First-principles data

At the r²SCAN level, C at the Σ13(431)[-111] symmetric tilt GB in bcc Mo (interstitial solute, areal density 0.99 nm⁻²) shows a min. C-Mo interatomic distance, d_min of 2.13 angstrom, a Bader charge q_B of the C impurity of -1.47 e and a change in grain boundary normal expansion with respect to the clean boundary of 0.02 angstrom.